{"compound": "BaNiRh2", "space_group": "R3m", "method": "r2SCAN + SOC", "orbital moments (spins along c, Ni) [μB]": 0.041}